compound, space group, case, theory, remark, ΔE vs. lowest-energy terrace site [eV]
Al (aluminum), Fm-3m, "atomic F adsorbate on the (111)-oriented surface, unreconstructed (332) vicinal face with 13.1 Å terraces, close-packed B ledges (triangular microfacets) decorated with one fluorine atom per 8.5 Å, each attached to 1 Al of the ledge's top edge", GGA-PBEsol, not checked against measurements, -0.38
TiN, Fm-3m, "adsorbed atomic F on the (100) surface, unreconstructed, with the step along [010], on the vicinal (501) surface with terraces 10.5 Å wide, one F per 8.4 Å of step, with F at the step, bonded to 1 Ti of the step's edge and 1 Ti of the step's foot", r²SCAN+rVV10 on rescaled PBEsol geometries, not checked against measurements, -0.95
Ru (ruthenium metal), P63/mmc, "atomic Br adsorbate on the (0001)-oriented surface, hcp-site Br at the close-packed, square-faceted A step, with 2 Br–Ru bond(s) to the step edge and 1 to the terrace, one Br every 8.1 Å along the step, on unreconstructed vicinal (01-19) with alternating A and B steps an average of 10.5 Å apart", GGA-PBEsol, not checked against measurements, -0.06
Cu (copper), Fm-3m, "atomic P adsorbate on the (111)-oriented surface, unreconstructed vicinal (332), close-packed B-type steps (triangular microfacet), terrace width 11.7 Å, one P per 7.6 Å of step length, P at a step site bound to 1 step-foot, 2 step-edge and 2 terrace Cu", r²SCAN+rVV10 on rescaled PBEsol geometries, not checked against measurements, -0.77